Calculated properties

Calculations on Ni$_5$SnSe$_2$ (I4/mmm, #139) with r2SCAN+rVV10 yield a ΔE$_f$ of -0.3 eV/atom.

Calculations on VCrRhPt (I$\bar{4}$m2, #119) with DFT-r2SCAN yield a computed energy band gap of 0.0 eV.

Calculations on (Br$_5$)(AsF$_6$) (C2/c, #15) with r2SCAN+rVV10 yield an energy separation between the two highest valence bands of 0.16 eV.

With DFT-r2SCAN, we obtain for Ru(TeO$_3$)$_2$ (P2$_1$/c, #14) an avg. Bader vol. (Ru) of 10.5 Å^3, an avg. Bader vol. (Te) of 20.5 Å^3 and an avg. Bader vol. (O) of 15.6 Å^3.

Calculations on Cs$_2$ZnGeTe$_4$ (I$\bar{4}$2m, #121) with r2SCAN+SOC yield a spin-orbit-induced spin splitting in the valence band of 0.00 meV, an energy separation of the spin-split conduction bands of 0.00 meV and a conduction band spin splitting parameter α$_c$ of 0.12 eV Å.

With r2SCAN+rVV10, we obtain for ZrSe$_2$Br$_2$ (C2/m, #12) an E_above_hull of 0.0 meV/atom, a cohesive energy of 4.17 eV/atom and a crystal density of 4.94 g/cm^3.

Calculations on Y$_3$Rh$_4$Zn (R$\bar{3}$m, #166) with DFT-r2SCAN yield a shear modulus G of 39.1 GPa, a modulus of elasticity of 106 GPa, a ν of 0.36, a crystal density of 8.49 g/cm^3, a bulk modulus of elasticity of 125 GPa and a universal anisotropic index of 0.08.

With DFT-r2SCAN, we obtain for CaPu$_2$F$_7$ (R$\bar{3}$m, #166) an abs(m$_{spin}$) on Pu (SOC) of 4.55 μ_B and a net spin magnetisation including spin-orbit coupling of 10.73 μB per formula unit.

Calculations on YCoAl5 (P4/mmm) with DFT-r2SCAN yield a mean net atomic charge of Y from Bader analysis of 1.29 e, a mean net atomic charge of Co from Bader analysis of -3.97 e and a mean net atomic charge of Al from Bader analysis of 0.54 e.

With DFT-r2SCAN, we obtain for Nb4ZnInC2 (P-6m2) an elastic constant C$_{11}$ of 320 GPa, an elastic constant C$_{12}$ of 91.3 GPa, an elastic constant C$_{13}$ of 109 GPa, an elastic constant C$_{33}$ of 265 GPa and an elastic constant C$_{44}$ of 104 GPa.

With DFT-r2SCAN, we obtain for Ti$_3$Fe$_2$Cu (P4/mmm, #123) a mean interband ε″ (800–2500 nm) of 26.

With r2SCAN+rVV10, we obtain for Rb$_3$Os$_2$Br$_9$ (P6$_3$/mmc, #194) an energy separation between the two highest valence bands of 0.00 eV.

Calculations on Rb2GeSi3O9 (P63/m) with DFT-HSE06 yield a computed energy band gap of 6.3 eV.

With r2SCAN+U, we obtain for MnTi$_2$SbO$_8$ (Cmmm, #65) a per-atom electron population of the occupied Mn(3d) states of 4.8, a barycentre of the filled part of the Mn 3d band referenced to the valence band edge E$_v$ of -3.91 eV, a per-atom electron population of the occupied Ti(3d) states of 1.9, a barycentre of the filled part of the Ti 3d band referenced to the valence band edge E$_v$ of -4.17 eV, a per-atom electron population of the occupied Sb(5s) states of 0.7 and a barycentre of the filled part of the Sb 5s band referenced to the valence band edge E$_v$ of -9.12 eV.

With r2SCAN+rVV10 shifted to the HSE06 gap, we obtain for Rb$_3$Ca$_2$Br$_7$ (I4/mmm, #139) a RI (long-wavelength limit) of 1.68, an electronic contribution to the dielectric constant of 2.81, a n(589 nm) of 1.71, an optical birefringence (λ → ∞) of 0.004, a birefringence at a wavelength of 589 nm of 0.004 and a V$_d$ of 35.

With r2SCAN+rVV10, we obtain for SnVS$_3$ (Pnma, #62) a DOS(E$_F$) of 0.40 per eV per atom.

With DFT-r2SCAN, we obtain for Sr$_2$Au$_3$Ga$_4$Si (P$\bar{4}$m2, #115) a per-atom electron population of the occupied Si(3p) states of 2.9 and an occupied Si 3p band center relative to the Fermi level of -3.57 eV.

With DFT-r2SCAN, we obtain for NaRhF6 (C2/m) a DOS effective mass m$_d$* of the conduction band of 6.2 m_0, a conduction band effective density of states N$_c$ at 300 K of 3.9e+20 cm⁻³, an energy of the next same-spin conduction band above the lowest conduction band of 0.00 eV, an energy of the opposite-spin conduction band minimum above the CBM of 2.46 eV, an effective mass of a hole (m*$_h$) of 12 m_0 and a hole density-of-states effective mass of 6.6 m_0.

Calculations on orthorhombic MnGeN$_2$ with DFT-r2SCAN yield an avg. Bader vol. (Mn) of 11.4 Å^3, an avg. Bader vol. (Ge) of 8.7 Å^3 and an avg. Bader vol. (N) of 13.7 Å^3.

With DFT-r2SCAN, we obtain for Mn$_3$Pt (P6$_3$/mmc, #194) an incompressibility of 120 GPa. In experiments on Mn3Pt (Pm-3m), the bulk modulus is 111 GPa.

Calculations on Ca3Y4S8 (C2/m) with DFT-r2SCAN (remark: metallic, and in good metals electrons carry most of the heat) yield a B/G of 1.48, a v$_l$ of 6.11 km s⁻¹, a S-wave velocity V$_S$ of 3.64 km s⁻¹, a mean sound speed of 4.03 km s⁻¹, a Debye characteristic temperature of 420 K and a κ$_{min}$ of 0.91 W/(m·K).

Calculations on CsGdS$_2$ (R$\bar{3}$m, #166) with r2SCAN+rVV10 shifted to the HSE06 gap yield a RI (long-wavelength limit) of 2.19, an electronic contribution to the dielectric constant of 4.81, a n(589 nm) of 2.30, an optical birefringence (λ → ∞) of 0.068, a birefringence at a wavelength of 589 nm of 0.088 and a V$_d$ of 14.

Calculations on Mn4NiIrAl2 (P-4m2) with DFT-r2SCAN yield a mean interband ε″ (800–2500 nm) of 24.

Calculations on Au2InAlTe4 (I-4) with r2SCAN+rVV10 yield a NN Al–Te separation of 2.64 Å, a NN Au–Te separation of 2.72 Å and a NN In–Te separation of 2.81 Å.